r2SCAN+rVV10 with HSE06 band edges run on MgPd(110)/Ba2In2O5(100) interface (remark: this method failed a lab check: a barrier's change between two metals on one substrate) finished: n-type Schottky barrier = 1.08 eV, p-type Schottky barrier = 1.10 eV
r2SCAN+rVV10 with HSE06 band edges run on Ta2B(001)/SrO(100) interface (remark: this method failed a lab check: a barrier's change between two metals on one substrate) finished: n-type Schottky barrier = 0.441 eV, p-type Schottky barrier = 4.33 eV
r2SCAN+rVV10 run on LaMg2(110) on an α-W(110) substrate finished: work of separation (WoS) = 3.00 J m⁻², shortest nearest-neighbour distance across the interface = 2.71 Å, work function of LaMg2 minus that of W = -1.35 eV
r2SCAN+rVV10 run on Bi(0001) on a CaGa4O7(20-1) substrate finished: shortest nearest-neighbour distance across the interface = 2.15 Å, interface dipole potential = -0.523 eV
r2SCAN+rVV10 run on TmAu(110) on an InGaAs2(100) [zincblende (110)] substrate finished: shortest nearest-neighbour distance across the interface = 2.79 Å, interface dipole potential = -0.807 eV
DFT (PBEsol) run on tetragonal CrGe2 in No. 139 finished: shear modulus = 128 GPa, modulus of elasticity in tension = 305 GPa
r2SCAN+rVV10 run on Ag(100) on a Lu(10-10) substrate, fit 4 finished: work of separation (WoS) = 2.62 J m⁻², shortest nearest-neighbour distance across the interface = 2.79 Å, work function of Ag minus that of Lu = 0.689 eV
r2SCAN+rVV10 with HSE06 band edges run on film of hexagonal CdS(11-20) on K3As(0001) finished: VBO (CdS − K3As) = -1.79 eV, CBO (CdS − K3As) = -0.332 eV
r2SCAN+rVV10 run on TbAs(100) on a RbDyS2(0001) substrate finished: shortest nearest-neighbour distance across the interface = 3.67 Å, interface dipole potential = 2.12 eV
r2SCAN+rVV10 run on F-43m CdS(110) on P63/mmc K3Sb(0001) finished: work of separation (WoS) = 0.613 J m⁻², shortest nearest-neighbour distance across the interface = 2.78 Å, interface dipole potential = 2.03 eV
r2SCAN+rVV10 run on Ba2ZrO4(001) on a SnO2(110) substrate finished: work of separation (WoS) = 1.04 J m⁻², shortest nearest-neighbour distance across the interface = 1.95 Å, interface dipole potential = -2.57 eV
r2SCAN+rVV10 with HSE06 band edges run on film of CuBS2(101) on Sc2O3(100) finished: VBO (CuBS2 − Sc2O3) = 2.11 eV, CBO (CuBS2 − Sc2O3) = -0.834 eV
r2SCAN+rVV10 with HSE06 band edges run on Pnnm FeAs2(101) on Fd-3m Si(100) finished: VBO (FeAs2 − Si) = -0.282 eV, CBO (FeAs2 − Si) = -0.0739 eV
HSE06 with r2SCAN's spin-orbit shift run on LaOI/MoTe2 heterobilayer finished: calculated band gap Eg of MoTe2 = 1.37 eV, calculated band gap Eg of LaOI = 4.50 eV
r2SCAN+rVV10 run on PrH2(110) on an InGaN2(100) [wurtzite (11-20)] substrate (remark: this method failed a lab check: work of separation) finished: work of separation (WoS) = 1.43 J m⁻²
r2SCAN+rVV10 with HSE06 band edges run on P-3m1 SrMg2Bi2(0001) on Fm-3m Cs2ZrCl6(111) finished: VBO (SrMg2Bi2 − Cs2ZrCl6) = 4.96 eV, CBO (SrMg2Bi2 − Cs2ZrCl6) = 0.601 eV
r2SCAN+rVV10 with HSE06 band edges run on MgPSe3/SnSb2Te4 heterobilayer (remark: this method failed a lab check: barrier for holes) finished: VBO (SnSb2Te4 − MgPSe3) = 1.62 eV
r2SCAN+rVV10 run on Au(100) on a RuS2(100) substrate (remark: this method failed a lab check: work of separation) finished: work of separation (WoS) = 1.50 J m⁻²
r2SCAN meta-GGA run on In/Cd2SeTe(110) contact finished: specific interface energy γi = 0.0868 J m⁻²
r2SCAN+rVV10 run on TaMoN(001) on an Ir(100) substrate finished: work of separation (WoS) = 3.17 J m⁻², shortest nearest-neighbour distance across the interface = 2.70 Å, work function of TaMoN minus that of Ir = -3.04 eV
r2SCAN+rVV10 with HSE06 band edges run on film of Al5C3N(0001) on ThOTe(001) finished: VBO (Al5C3N − ThOTe) = 0.0773 eV, CBO (Al5C3N − ThOTe) = 1.84 eV
r2SCAN+rVV10 run on P-6m2 NbN(10-11) on F-43m ZnS(110) finished: shortest nearest-neighbour distance across the interface = 2.38 Å, interface dipole potential = -0.893 eV
r2SCAN+rVV10 run on Fm-3m Yb(100) on Fm-3m BaO(100) finished: shortest nearest-neighbour distance across the interface = 2.22 Å, interface dipole potential = 1.84 eV
HSE06+SOC run on In0.375Ga0.625As0.5625P0.4375/InxGa1−xP (x = 0.5625) heterojunction on a (110) GaAs substrate finished: CBO (In0.5625Ga0.4375P − In0.375Ga0.625As0.5625P0.4375) = 0.183 eV, VBO (In0.375Ga0.625As0.5625P0.4375 − In0.5625Ga0.4375P) = 0.339 eV, calculated band gap Eg of In0.375Ga0.625As0.5625P0.4375 = 1.33 eV, calculated band gap Eg of In0.5625Ga0.4375P = 1.85 eV